1. C3NbTiW (P3m1): DFT-r2SCAN E_form -0.07 eV atom⁻¹
2. HgO4W (I4_1/a): DFT-HSE06 E_form -1.47 eV atom⁻¹ [experiment: HgO4W (C2/c): formation enthalpy = -937 kJ/mol (298 K)]
3. TiTa2Ru3 (P4/mmm): DFT-PBEsol E_form -0.45 eV atom⁻¹
4. In2N5Sc2Y (R3m): DFT (LDA) (remark: doubtful: it includes the strain energy of another functional's geometry) E_form -1.33 eV atom⁻¹
5. Mg2Sc6NO (Fm-3m): AM05 E_form -1.15 eV atom⁻¹
6. MgPb3Se5Sn (R3m): DFT-r2SCAN E_form -0.75 eV atom⁻¹
7. BrF6Li (R-3m): DFT-PBEsol E_form -1.48 eV atom⁻¹
8. BaRhCl6 (R-3m): AM05 (remark: doubtful: it includes the strain energy of another functional's geometry) E_form -1.17 eV atom⁻¹
9. Se4TaV5 (Cmmm): DFT (LDA) (remark: doubtful: it includes the strain energy of another functional's geometry) E_form -0.53 eV atom⁻¹
10. HfOV2 (Cmmm): DFT-PBEsol E_form -1.11 eV atom⁻¹
11. ScHfAl (P4/nmm): r2SCAN+rVV10 E_form -0.22 eV atom⁻¹
12. ordered Cd0.6Zn0.2Hg0.2Se0.8Te0.2 (Cm): MACE-MPA-0 (machine-learned potential) E_form -0.53 eV atom⁻¹
13. CsGaTe2 (P4_2/m): DFT (LDA) E_form -0.64 eV atom⁻¹
14. CaPt3SrZn (R3m): DFT-PBEsol E_form -0.83 eV atom⁻¹
15. BBiS4Sr (C2/m): r2SCAN+D3(BJ)-ATM (remark: doubtful: it includes the strain energy of another functional's geometry) E_form -1.13 eV atom⁻¹
16. In2Ga2N3As (Pmm2): DFT-r2SCAN E_form -0.16 eV atom⁻¹
17. Cd5Se2Te3 (R3m): PBEsol+D3(BJ) (remark: doubtful: it includes the strain energy of another functional's geometry) E_form -0.32 eV atom⁻¹
18. ordered In1.5Al0.5NP (Amm2): r2SCAN+rVV10+SOC E_form -0.25 eV atom⁻¹
19. CaNiC2 (Amm2): DFT-HSE06 (remark: doubtful: it includes the strain energy of another functional's geometry) E_form -0.21 eV atom⁻¹
20. Ag2MgPd3 (P-3m1): DFT-r2SCAN E_form -0.32 eV atom⁻¹
21. AuInPd2 (P4/mmm): rSCAN (remark: doubtful: it includes the strain energy of another functional's geometry) E_form -0.42 eV atom⁻¹
22. Ag3BiS2Te2 (C2): PET-OMat-S (machine-learned potential) E_form -0.04 eV atom⁻¹
23. Al2Ta (Cmmm): DFT-PBEsol E_form -0.22 eV atom⁻¹
24. Rb2KIrBr6 (Fm-3m): DFT-PBEsol E_form -1.26 eV atom⁻¹
25. In7P5Sb2 (R3m): PBEsol+D3 (remark: doubtful: it includes the strain energy of another functional's geometry) E_form -0.11 eV atom⁻¹
26. BaPb2Te3 (P-3m1): MS-B86bl E_form -0.85 eV atom⁻¹
27. CuNb (P4/mmm): DFT-r2SCAN E_form 0.09 eV atom⁻¹
28. CdPb3S4 (Pmmm): DFT-PBEsol E_form -0.54 eV atom⁻¹
29. CN3Nb2Ta2 (Amm2): BEEF-vdW (remark: doubtful: it includes the strain energy of another functional's geometry) E_form -0.90 eV atom⁻¹
30. Pt3S5Te (Cm): DFT (LDA) E_form -0.49 eV atom⁻¹
31. Ag2GeTe4Zn (I-4): PET-OMat-S (machine-learned potential) E_form -0.20 eV atom⁻¹
32. ordered Ga0.5Al0.5P (Pmm2): DFT-PBEsol E_form -0.49 eV atom⁻¹